Computed values

MoLaO3 (No. 62) (transition: Néel) was studied in HSE06 fit to orders, where its MFA antiferromagnetic ordering temperature T_N by total-energy mapping with the HSE06 hybrid functional equals 557 K, its paramagnetic Curie temperature θp by energy-mapping analysis with HSE06 equals -580 K, its magnon bandwidth from HSE06 energy mapping equals 96 meV and its spin-wave speed c from a spin model fitted to HSE06 energies of magnetic orderings equals 36.7 km/s.
ScOsO4 (P-421m) (transition: Néel) was studied in HSE06 fit to orders, where its MFA antiferromagnetic ordering temperature T_N by total-energy mapping with the HSE06 hybrid functional equals 700 K, its paramagnetic Curie temperature θp by energy-mapping analysis with HSE06 equals -985 K, its magnon bandwidth from HSE06 energy mapping equals 125 meV and its spin-wave speed c from a spin model fitted to HSE06 energies of magnetic orderings equals 37.2 km/s.
BiFe2SbO6 (Cmc21) (transition: Néel) was studied in HSE06 fit to orders, where its MFA antiferromagnetic ordering temperature T_N by total-energy mapping with the HSE06 hybrid functional equals 566 K, its paramagnetic Curie temperature θp by energy-mapping analysis with HSE06 equals -660 K, its magnon bandwidth from HSE06 energy mapping equals 59 meV and its spin-wave speed c from a spin model fitted to HSE06 energies of magnetic orderings equals 23.8 km/s.
Within HSE06 fit to orders, MnLiAs (No. 129) (transition: Néel) is found to have a MFA antiferromagnetic ordering temperature T_N by total-energy mapping with the HSE06 hybrid functional of 1446 K, a paramagnetic Curie temperature θp by energy-mapping analysis with HSE06 of -2363 K, a magnon bandwidth from HSE06 energy mapping of 164 meV and a spin-wave speed c from a spin model fitted to HSE06 energies of magnetic orderings of 44.7 km/s.
Ni2CuO3 (No. 40) (transition: Néel) was studied in HSE06 fit to orders, where its MFA antiferromagnetic ordering temperature T_N by total-energy mapping with the HSE06 hybrid functional equals 382 K, its paramagnetic Curie temperature θp by energy-mapping analysis with HSE06 equals -308 K, its magnon bandwidth from HSE06 energy mapping equals 196 meV and its spin-wave speed c from a spin model fitted to HSE06 energies of magnetic orderings equals 41.0 km/s.
Within HSE06 fit to orders, RuCrBaH6 (No. 9) (transition: Néel) is found to have a MFA antiferromagnetic ordering temperature T_N by total-energy mapping with the HSE06 hybrid functional of 110 K, a paramagnetic Curie temperature θp by energy-mapping analysis with HSE06 of -122 K, a magnon bandwidth from HSE06 energy mapping of 15 meV and a spin-wave speed c from a spin model fitted to HSE06 energies of magnetic orderings of 9.1 km/s.
V3O4 (No. 109) (transition: Néel) was studied in HSE06 fit to orders, where its MFA antiferromagnetic ordering temperature T_N by total-energy mapping with the HSE06 hybrid functional equals 765 K, its paramagnetic Curie temperature θp by energy-mapping analysis with HSE06 equals -153 K, its magnon bandwidth from HSE06 energy mapping equals 221 meV and its spin-wave speed c from a spin model fitted to HSE06 energies of magnetic orderings equals 9.4 km/s.